MoSi2-type Au2Al (I4/mmm), (001) biaxial strain, ε = +1% by LDA → lowest optical phonon frequency at Γ (imaginary shown as negative) 104.5 cm^-1
Sr8RuRh3 (Pm-3m) by HSE → lowest optical phonon frequency at Γ (imaginary shown as negative) -44.61 cm^-1
Ba2Zn (I4/mcm) by PET-MAD-S 1.6 (machine-learned potential) → lowest optical phonon frequency at Γ (imaginary shown as negative) 42.59 cm^-1
Cd3Zn2STe4 (Imm2) by GGA-PBEsol → lowest optical phonon frequency at Γ (imaginary shown as negative) 29.38 cm^-1
Ta2WNi (P4/mmm) by HSE → lowest optical phonon frequency at Γ (imaginary shown as negative) 84.85 cm^-1
MgZn5Te6 (P3m1), (10-10) biaxial strain, ε = +0.8% by GGA-PBEsol → lowest optical phonon frequency at Γ (imaginary shown as negative) 22.58 cm^-1
CsCl2 (C2/m) by HISS → lowest optical phonon frequency at Γ (imaginary shown as negative) 23.37 cm^-1
Ni2Cu2Al (I4/mmm), +1% biaxial strain in the (001) plane by EAM (force field) → lowest optical phonon frequency at Γ (imaginary shown as negative) 131.5 cm^-1